Crystal  Symmetry  Case  Method  Remark  Result
amorphous phase of In-Ga-Zn-O with 5:1:3 cation stoichiometry  -  H atom (of a hydroxyl; nearest O at 1.008 and 1.62 Å; its O has In at 2.11 Å (which has 6 O), Zn at 2.13 Å (5 O)) at interstitial H (charge +1; as a hydroxyl; nearest metals In at 2.5 Å, In at 2.6 Å, Zn at 2.6 Å, In at 2.7 Å and Zn at 2.7 Å)  HSE06 on r2SCAN geometries  such values missed their lab check, which had only other elements; a learned potential made the glass  ²H quadrupole coupling constant C_Q 0.174 MHz; η_Q 0.01
rutile TiO2  -  Rh at the Ti position, net spin 3 μB at charge +2 and 2 μB at charge +1  HISS  the carrier changes its orbital on the way; depends on the cell's size; from an extrapolated curve; such barriers missed their lab check, and real ones can be far lower  Marcus-theory energy barrier to electron capture, initial charge +2 1.22 eV
Mo(110) (clean surface)  -  O atom (bonded to C and Si, and to Mo of the surface; one of 3 alike) of intact adsorbed Si(nPr)(OMe)3, coverage 0.65 per nm²  r2SCAN+rVV10  at best metastable, as a reacted form is lower  oxygen–carbon bond length 1.45 Å; oxygen–silicon bond length 1.66 Å; adsorbate–surface O–Mo bond length 2.34 Å; vertical position with respect to the top non-H surface atom prior to adsorption 2.4 Å
polar orthorhombic HfO2  Pca2_1, no. 29  Sc–vacancy defect pair (Sc(Hf)–V(O)), charge +2, spin 1/2, on the O site with 3 Hf at a mean 2.10 Å, about C1 symmetry, nucleus: Sc with 6 O at 2.05 to 2.26 Å, part of the defect, 2.26 Å from the atom with the most spin  PBEsol on HSE06 geometries  transition-metal guests' couplings missed their lab check; the electron may be partly the host's own  isotropic ⁴⁵Sc hyperfine coupling constant A_iso -6.13 MHz; anisotropic hyperfine constant b of ⁴⁵Sc (A∥ = a + 2b) 1.04 MHz
ZB InP  -  C–P defect pair (C(P)–P(In)), charge +1, C3v symmetry, local vibrational mode: the 8th highest of 8 found about its light atoms, 2-fold degenerate, in a phonon gap  r²SCAN  further local modes may be missing  fractional contribution of the defect's phosphorus atom to the kinetic energy of the mode 0.22; maximum single-atom fractional contribution to the kinetic energy of the mode among the 3 phosphorus atoms 2.33 Å from the defect's phosphorus atom 0.20; 2nd largest fractional contribution to the kinetic energy of the mode among the 3 phosphorus atoms 2.33 Å from the defect's phosphorus atom 0.17; KE_atom/KE_mode for P at 2.33 Å from the defect P (rank 3 of 3 such atoms, largest share first) 0.14; fractional contribution of the defect's carbon atom to the kinetic energy of the mode 0.02
amorphous phase of In-Ga-Zn-O with 3:1:1 cation stoichiometry  -  Zn atom (with a share of the trapped electrons; neighbours O at 1.98 and 1.99 Å; nearest metal In at 2.55 Å; 5.41 Å from the defect) at interstitial H (charge -1; as a hydroxyl; nearest metals Ga at 2.5 Å, In at 2.7 Å, Ga at 2.7 Å, In at 2.9 Å and Ga at 3.1 Å)  HSE06 on r2SCAN geometries  such values missed their lab check; a learned potential made the glass; it may ionize in a larger cell; metals trap two of the electrons, and in HSE06 such forms are almost never as stable as charge +1; includes a lasting rearrangement of the glass  ⁶⁷Zn quadrupolar coupling constant C_Q 34.1 MHz; η_Q 0.13
W at the coincidence interface of Ir(111) with TiN(001)  -  one solute atom per 1.02 nm², matched at 16:11 surface cells, rotated by 4.3°, TiN strained by 3.6% and 0.3%  PBEsol  the same calculation in r2SCAN missed its lab check; an idealized interface, with no sites tried inside the TiN  ΔW_sep per solute atom (Rice-Wang), solute on the TiN fracture surface, negative for embrittlement 6.66 eV
diffusion of the interstitial B along the coincidence interface of C54 TiSi2(001) with Si-terminated 3C-SiC(111)  -  matched at 3:7 surface cells, rotated by 10.7°, SiC strained by 1.6% and 1%, with a the shortest axis and c the longest  PBEsol  the same calculation in r2SCAN missed its lab check; an idealized interface  segregation energy relative to the same defect in bulk TiSi2 (negative = favourable) -0.39 eV
amorphous Ga-Zn oxide (Ga:Zn = 1:2)  -  O atom (bonded to 3 Ga; 3.36 Å from the defect) at an O vacancy (charge +2; the missing O was bonded to 1 Ga and 3 Zn; nearest metals Zn at 2.5 Å, Zn at 2.7 Å, Zn at 2.8 Å, Zn at 2.9 Å and Ga at 3.0 Å)  r²SCAN  not checked against measurements; a learned potential made the glass; includes a lasting rearrangement of the glass; without the cell's charged background, about 0.2 eV higher per unit of positive charge; with the core hole its sign may differ  initial-state O 1s core-level shift (CLS) from the mean O binding energy in the defect-free film 0.72 eV; O 1s binding energy shift in the initial-state approximation, relative to the same atom without the defect -0.19 eV
zinc-blende GaP  F-43m  P on Ga's site, charge +1, spin 1/2, about C3v symmetry, nucleus: Ga with 4 P at 2.34 to 2.39 Å, 6.14 Å from the atom with the most spin, mean of 3 alike  r2SCAN on HSE06 geometries  -  local spin population from Voronoi analysis 0.013 electrons
rhombohedral YOF  -  Cd at the Y position  r2SCAN with HSE06 band edges  the carriers may be the host's own; a charge may not be stable; the host's gap may be too narrow; this method missed its lab check  E(-/3-) - E_VBM 6.12 eV; E_CBM - E(-/3-) 0.52 eV
perovskite SrZrO3:Y,F (1 Y_Zr + 1 F_O per 8 f.u.)  -  lowest arrangement found, stress-free, space group P1, pseudocubic axes a ≤ b ≤ c  LDA  the same calculation in r2SCAN+rVV10 missed its lab check; the cell is polar, so this may be a frozen ferroelectric's response  frequency of the a-polarised soft phonon 113 cm^-1; soft-mode frequency (E ∥ b) 155 cm^-1; soft-mode wavenumber along c 213 cm^-1; a-axis soft-mode contribution normalized to the a-axis ionic dielectric constant 0.13; proportion of the ionic dielectric response along b arising from the soft phonon 0.11; fraction of the c-axis ionic permittivity due to the soft mode 0.18